First-principles data

- CH4 adsorbed on hydroxylated tetragonal SrTiO3(001), SrO-ended, with 3.3 OH that bridge two Sr and 3.3 lattice OH per nm², coverage 0.83 per nm², intact: rev-vdW-DF2//r²SCAN+rVV10 (remark: not checked against measurements; the real surface's reconstruction is left out; the surface is metastable, as it has a lower form) adsorption energy (negative if bound) -0.17 eV
- Si(100)-(2×1), with one H on each dimer atom, reaction Si-H* + Si(NMe2)4 → Si-Si(NMe2)3* + HNMe2 (ligand exchange on a hydrogen-ended surface), 1.18 nm² cell: HSE06-D3(BJ)//r²SCAN+rVV10 (remark: its k-points omit Γ, so the gap may be too wide) calculated thin-slab band gap with surface states for the starting surface 2.12 eV, energy of the slab's highest occupied state with respect to vacuum prior to reaction -5.50 eV, E_LUMO − E_vac of the slab before reaction -3.38 eV, calculated thin-slab band gap including surface states after the reaction and removal of any gaseous product 2.12 eV, top of the slab's occupied states referenced to vacuum after the step once any gaseous product has left -4.98 eV, slab ε_LUMO referenced to the vacuum level (after the step, any evolved gas removed) -2.86 eV
- alpha-quartz SiO2 [P3221], Zr on Si's site next to interstitial O, net spin 1 μB at charge -1 and 0 μB at charge -2, in a metastable form at charge -2: r2SCAN (remark: this method missed its lab check) trap level Et − Ev (-1/-2) 3.68 eV, trap depth Ec − Et (-1/-2) 2.92 eV
- Ti(CH3)Cl3* on Si-terminated C54-TiSi2(111) precovered by H* at 17.6 nm⁻², supercell area of 1.36 nm²: r²SCAN+rVV10//rev-vdW-DF2 (remark: the layer has a lower arrangement that the search missed; the search may have missed a lower arrangement of the layer; may include a further rebuilding of the surface; a rough estimate, and no saddle; the path's top lies elsewhere) ΔE_pen of the molecule through the layer, relative to the free gas-phase molecule 0.11 eV
- Si0.5Ge0.5 grown pseudomorphically on Si(001), Ge atom (bonded to 4 Si at 2.39 to 2.40 Å; 3.8 Å from the defect's centre; 0.7 Å into the Si0.5Ge0.5 from the interface) at a Si vacancy (charge -1; spin moment 1 μB; 3.5 Å into the Si0.5Ge0.5 from the interface) in a stack: PBEsol ΔSCF on HSE06 geometries (remark: atoms' shifts narrowly missed their lab check; one small model of the interface; the mean of any spin-split line) Ge 2p binding energy shift with respect to the same atom without the defect -0.36 eV
- TS of the protolysis SiH2I2(g) + (CH3)2NNH2(g) → SiHI2NHN(CH3)2(g) + H2(g), on the S = 0 spin surface: ωB97X-D3(BJ) Si···H separation in the bond undergoing cleavage 1.77 Å, MBO of the breaking Si–H bond 0.52, H···N separation in the bond undergoing cleavage 1.26 Å, MBO of the breaking H–N bond 0.40, forming Si–N bond length 1.84 Å, forming-bond Si-N Mayer BO 0.84
- Ti(cyclo[CCHCHCHCH])Cl3* → TiCl3* + cyclo[CCHCHCHCH]* on the Si/Ti-terminated Ti5Si3(0001) surface: rev-vdW-DF2 (remark: this method puts whole depositions too far uphill; a bond is so stretched that an adsorbate may be little more than its pieces; the program warned about an electronic state) energy of reaction with all species adsorbed separately -0.47 eV
- non-crystalline In–Ga–Zn oxide with [In]:[Ga]:[Zn] = 2:1:1, Ga atom (with a share of the trapped electrons; neighbours O at 1.85, 1.90 and 1.90 Å; nearest metal Ga at 2.43 Å; 1.11 Å from the defect) at an O vacancy (charge 0; the missing O was bonded to 1 In and 2 Ga; nearest metals Ga at 1.1 Å, Ga at 1.7 Å, In at 2.6 Å, In at 3.0 Å and Zn at 3.3 Å): r2SCAN (remark: such values missed their lab check; a learned potential made the glass) ⁷¹Ga quadrupolar coupling constant C_Q 26.7 MHz, asymmetry parameter η of the electric field gradient tensor 0.61
- bare Co(0001) slab, S atom (in F2S; bonded to 2 F, and to 3 Co of the surface) of reacted SF4 (split into F2S (on Co) and 2 × F (on Co)), at a coverage of 1.19/nm²: r²SCAN ΔSCF on r²SCAN+rVV10 geometries (remark: not checked against measurements; other products may be lower) S 2p3/2 BE shift from S with 4 bonded F neighbors in SF4 vapor (WF of the adsorbate-free surface added) -7.83 eV, initial-state S 2p3/2 binding energy shift (vs. S bound to 4 F in gaseous SF4, work function of the adsorbate-free surface added) -2.98 eV, final-state (FS) term of the S 2p3/2 CLS (ref. S bound to 4 F in SF4 gas, adsorbate-free surface WF added) -4.85 eV
- Ni2Al3 [#164], diffusion of interstitial boron, resting configuration: B substituting for Ni, displaced Ni atom pushed off its site, maximum-diffusivity direction within the (001) plane, P_B2H6 = P_H2 = 1 bar, dilute solution assumed, no compound formed: r²SCAN + harmonic transition-state theory (remark: not checked against measurements; the lowest interstitial has a host atom off its site, which may take a high barrier to reach; in the undisturbed crystal it would dissolve less, bind to vacancies more strongly and perhaps move faster; reaching this path from the most stable site may cost more; beyond the dilute limit, so only a formal value) log₁₀[Φ/(atoms m⁻¹ s⁻¹)] at 800 °C 16.5
- TaB2 [#191], vacancy-assisted potassium migration, Ta-site substitutional–vacancy pair, vacancy also on the Ta site: r2SCAN Bader atomic charge of potassium in the transition-state configuration 0.49 e, magnetic moment of K at the transition state 0 Bohr magnetons, relaxation volume ΔV_rel at the transition state 11.2 Å^3, minimum K-B distance at the transition state 2.47 Å, minimum K-Ta distance at the transition state 3.06 Å
- the aqueous cleavage of the Ge-Si bond of GeH3-SiH3 (a cluster model of SiGe) by HF with H3O⁺, 3 further explicit waters, etchant at 1 mol/L, its parts already together, direct path with no adduct: B3LYP-D4/C-PCM (remark: this method missed its lab check; ωB97M-V's barriers for Ge and SiGe are far above those from measured etch rates) free-energy increase ΔG at 25 °C between the two states identified by ωB97M-V as setting the barrier 195.6 kJ mol⁻¹
- gas-phase dissociative electron attachment e⁻ + GaMe2(hmds) → GaMe(hmds)⁻ + CH3, hmds: bis(trimethylsilyl)amido: PBE0-D3(BJ)//ωB97X-D3(BJ) (remark: not checked against measurements) minimum energy thermochemically required for the reaction at 0 K 1.66 eV
- non-crystalline In–Ga–Zn oxide with [In]:[Ga]:[Zn] = 10:1:1, In atom (bonded to 5 O; 3.65 Å from the defect) at an O vacancy with one H 2.6 Å away (charge -1; as H on metal; the missing O was bonded to 3 In; the metals nearest to the vacant site are In at 1.9 Å, In at 2.2 Å, In at 2.3 Å, In at 2.9 Å and Zn at 3.2 Å): LAK on r²SCAN geometries (remark: such values missed their lab check, which had only other elements; a learned potential made the glass; it may ionize in a larger cell; metals trap two of the electrons, and in HSE06 such forms are almost never as stable as charge +1) C_Q(¹¹⁵In) -143 MHz
- amorphous oxide of In and Zn in the atomic ratio 1:1, In atom (with a share of the trapped electrons; neighbours O at 2.08, 2.11, 2.45 and 2.55 Å; nearest metal Zn at 2.55 Å; 1.84 Å from the defect) at an O vacancy (charge 0; the missing O was bonded to 1 In and 2 Zn; nearest metals Zn at 1.7 Å, In at 1.8 Å, Zn at 2.3 Å, Zn at 3.4 Å and Zn at 3.5 Å): r2SCAN (remark: such values missed their lab check, which had only other elements; a learned potential made the glass; the structure isn't a minimum in HSE06; the sign means little, as η is near 1) C_Q(¹¹⁵In) -412 MHz, asymmetry parameter η of the electric field gradient tensor 0.90
- non-crystalline In–Ga–Zn oxide with [In]:[Ga]:[Zn] = 1:4:1, Zn atom (bonded to 4 O at 1.87 to 2.26 Å), pristine structure from quench run 4: r2SCAN (remark: such values missed their lab check; a learned potential made the glass) zinc-67 quadrupolar coupling C_Q -37.4 MHz, asymmetry parameter η of the electric field gradient tensor 0.82
- amorphous SiC:H with a hydrogen content of 42 at.% (simulation cell Si40C44H60), one NO molecule, at the bottleneck of one simulation cell, centered 1.84 Å from the nearest atom of the unperturbed glass, shortest guest–host contact N···H 1.84 Å: transition-state theory on r²SCAN+rVV10 (remark: not checked against measurements; the glass is a bond-switching model; the search can miss sites where the gas takes an electron or reacts; for the intact gas, which may also react with the glass; uncertain by an order of magnitude or more; a real film may be far more permeable) common logarithm of that cell's permeation coefficient in mol/(m s Pa) for a dilute gas at 25 °C -39.1, common logarithm of that cell's permeation coefficient in mol/(m s Pa) for a dilute gas at 200 °C -30.5, common logarithm of that cell's permeation coefficient in mol/(m s Pa) for a dilute gas at 400 °C -26.1
- Hf(HCl)(NH)Cl2* → Hf(NH)Cl2* + HCl* on Hf/N-terminated HfN(100): RPBE//rev-vdW-DF2 (remark: freeing the products takes more than this barrier; a reactant or product has no intact minimum; further bonds break past the saddle) activation energy from the adsorbed reactant 0.01 eV
- abstraction reaction W(CH3)6 + NH2 → W(CH2)(CH3)5 + NH3 in the gas phase: transition-state theory with Eckart tunneling on ωB97M-V//ωB97X-D3(BJ) (remark: not checked against measurements) common logarithm of the high-pressure limiting rate coefficient in cm³ molecule⁻¹ s⁻¹ at 100 °C -15.4, common logarithm of the high-pressure limiting rate coefficient in cm³ molecule⁻¹ s⁻¹ at 200 °C -15.0, common logarithm of the high-pressure limiting rate coefficient in cm³ molecule⁻¹ s⁻¹ at 300 °C -14.7, common logarithm of the high-pressure limiting rate coefficient in cm³ molecule⁻¹ s⁻¹ at 400 °C -14.4
- cubic Sc2O3 [#206], scandium-site vacancy neighboring iron incorporated on the scandium sublattice, at the energy minimum of the migration path: HSE06 (remark: a rival form or path lies close; not checked against measurements) relaxation volume of the defect with charge -3, electron chemical potential at the VBM 6.8 Å^3, trace of the relaxation volume tensor for q = -3, EF at the CBM 2.9 Å^3
- Mo(110)/w-Al0.67Sc0.33N(0001)/Mo(110) capacitor in short circuit, 8 cation planes thick, ordered alloy with zigzag chains of the rarer cation, bcc Mo strained to fit the film, abrupt single-domain model, with 1/3 N added for each outermost cation at its top interface, polarized toward the top interface: PBEsol on r²SCAN+rVV10 geometries (remark: not checked against measurements; includes any change in the interface's reconstruction) energy of the N-enriched interface relative to the stoichiometric one (N2 reservoir at 0 K, no corrections) -2.00 eV per N added
- InGaZnO4 [#10], fluorine interstitial neighboring aluminum incorporated on the gallium sublattice, cation-ordered cell, M = 1 μB at charge 0, M = 0 μB at charge -1: HISS (remark: such values missed their lab check) photoluminescence linewidth at 0 K for recombination of a conduction-band electron with the defect in charge state 0 0.50 eV
- BN [#216], carbon interstitial, q = -1, S = 1/2, n_def = 1 × 10²⁰ cm⁻³, no scattering by free electrons or holes: HSE06 (partly with r²SCAN force constants) + T-matrix and Boltzmann transport (remark: the same calculation in r2SCAN missed its lab check on dopants that give free carriers; the defect's scattering is probably a little low; leaves out scattering by the defect's spin or reorientation; from a small supercell, whose images affect the defect strongly) reduction in lattice thermal conductivity at 300 K 54 %, excess thermal resistivity at 300 K 1.3 m K/kW
- CH3OH on CH3-precovered Ru(0001) (5.9 CH3/nm²), supercell area of 1.02 nm²: rev-vdW-DF2 (remark: this method missed its lab check on clean surfaces) adsorption energy E_ads (negative = bound) -0.46 eV, ΔE_ads relative to the clean surface (positive = weaker adsorption) 0.30 eV